Computed values

compound, space group, theory, isotropic shear modulus [GPa], isotropic Young's modulus [GPa], isotropic Poisson's ratio, elastic constant C11 [GPa], elastic constant C12 [GPa], elastic constant C13 [GPa], experiment
Ti2AlN, P63/mmc, LAK, 133, 315, 0.187, 340, 70.7, 92.5, "shear modulus = 120 GPa (211 MAX phase), Young's modulus = 286 GPa (MAX phase, hexagonal), Poisson's ratio = 0.18 (MAX phase, hexagonal)"
paraguanajuatite (dibismuth triselenide), -, revPBE+D3, 27.2, 67.6, 0.243, 91.5, 23.5, 29.4, "Bi2Se3 (rhombohedral, R-3m): Young's modulus = 58.6 GPa (298 K, 360 nm polycrystalline (001)-oriented film on sapphire, nanoindentation)"
PrFe₄P₁₂, "Im3̄, No. 204", revTPSS, 125, 300, 0.201, 350, 75.9, 75.9, -
ZrSiO4, I41/amd, HSE06, 107, 278, 0.296, 416, 66.3, 156, "shear modulus = 109 GPa (zircon, single crystal, 298 K, isotropic average, nonmetamict), Young's modulus = 210 GPa (zircon), Poisson's ratio = 0.25 (zircon, 298 K), C11 = 423.7 GPa (zircon, single crystal, set iii of three), C12 = 69.2 GPa (zircon), C13 = 149 GPa (zircon, single crystal, 298 K, nonmetamict)"